Computed values

We ran r²SCAN on V$_{\mathrm{Li}}^{0}$ (site 1 of 2) in hexagonal LiO (P$\bar{6}$m2, #187) (48-atom supercell, O-rich conditions) and found that its defect formation enthalpy ΔH$_f$ is 0.7 eV. When the (100) surface of perovskite GdCrO$_3$ (film thickness 11.0 Å) is calculated with HSE06 (remark: not the ground state), the CBM depth below vacuum is 2.7 eV. When rhombohedral Li$_2$YO$_6$I (R$\bar{3}$, #148) is calculated with PBEsol, the K$_0$ is 111 GPa. When V$_{\mathrm{Ag}}^{0}$ (13-fold site) in hexagonal Ag$_2$Sn (P$\bar{6}$2m, #189) (27-atom supercell, Sn-rich conditions) is calculated with vdW-DF2 (remark: doubtful: it includes the strain energy of another functional's geometry), the defect formation enthalpy ΔH$_f$ is -0.5 eV. When Ir2PdSn4 (R-3m) is calculated with PBEsol (remark: without LO-TO splitting), the ω$_{max}$(Γ) is 193 cm^-1. When a (100) thin film of SrS$_3$ (approximately 13 Å thick, with Te on the outermost S sites) is calculated with PBEsol, the mean distance to the closest neighbouring atom is 2.378 Å, the separation of the outermost nuclei along the surface normal is 13.32 Å and the minimum distance d$_{min}$ from a substitution site to any atom in the rest of the slab is 2.478 Å. When Hf$_{\mathrm{Ti}}$ in rhombohedral Ti$_2$VMo$_2$ (R$\bar{3}$m, #166) (1 out of 14) is calculated with HSE06, the N(E) within ~0.4 eV of E$_F$ is 0.856 states/eV per atom. We ran r²SCAN on Ta$_{\mathrm{Zr}}$ in tetragonal Zr$_2$RuPt$_3$Si$_4$ (P$\bar{4}$m2, #115) (1 out of 8) and found that its lattice constant a is 3.885 Å, its c-axis lattice parameter is 10.53 Å, its mean dopant–neighbour distance over the 12 closest atoms is 2.958 Å and its ΔV/V (per-atom volumes) is -0.540 %. When trigonal AgCuAl$_3$ (P$\bar{3}$m1, #164) is calculated with HSE06, the N(E) within ~0.2 eV of E$_F$ is 0.221 states/eV per atom. We ran PET-OMat-S (machine-learned potential) on Sb substituting for Se (site 1 of 3) in Cd4Se3Te (Pc) (1 in 12) and found that its substitution energy E$_{sub}$ is 1.8 eV. When P$_{\mathrm{Se}}$ (site 4 of 5) in triclinic ordered Hf$_{0.5}$Zr$_{0.5}$S$_{0.75}$Se$_{1.25}$ (P1, #1) (1 out of 10) is calculated with r2SCAN+D3(BJ), the lattice constant a is 3.700 Å, the b is 6.444 Å, the c-axis lattice parameter is 12.58 Å, the mean dopant–neighbour distance over the 3 closest atoms is 2.550 Å and the ΔV/V (per-atom volumes) is -1.787 %. When Au$_{\mathrm{Cu}}$ in orthorhombic Cu$_2$ZnSiS$_4$ (Pmn2$_1$, #31) (12.5% Au doping) is calculated with M06, the theoretical largest energy gap near the Fermi level is 3.208 eV and the theoretical energy gap between occupied and unoccupied states is 3.208 eV. Measurements on undoped Cu2ZnSiS4 (orthorhombic wurtz-stannite, Pmn21) find an optical gap of 3.25 eV (optical band edge). We ran r²SCAN on V$_{\mathrm{Bi}}^{0}$ (6-fold site) in a sheet of Bi$_2$Te$_3$ (supercell size: 30 atoms) (remark: doubtful) and found that its work function is 4.0 eV. We ran PBEsol on Bi$_{\mathrm{As}}$ (4-fold site) in tetragonal La$_2$Pd$_4$As$_3$Te (P$\bar{4}$m2, #115) (8.33% Bi doping) and found that its N(E) within ~0.4 eV of E$_F$ is 0.458 states/eV per atom. We ran PBEsol on θ-TaN (P$\bar{6}$m2, #187) and found that its N(E) within ~0.4 eV of E$_F$ is 0.064 states/eV per atom. We ran OFR2 on V$_{\mathrm{Se}}^{0}$ in trigonal Hf$_2$ZrS$_4$Se$_2$ (P$\bar{3}$m1, #164) (36-atom supercell, referenced to the pure elements) (remark: doubtful: it includes the strain energy of another functional's geometry) and found that its defect formation enthalpy ΔH$_f$ is 3.3 eV.